Computed values

r2SCAN+D3(BJ) gives monoclinic TaPCl (space group Cm) ((001) biaxial strain, ε∥ = +2%, ε⊥ = 0) a calculated bandgap energy of 0.0 eV.
DFT-HSE06 gives tetragonal MoRu2Ni (space group P4/mmm) a calculated bandgap energy of 0.0 eV.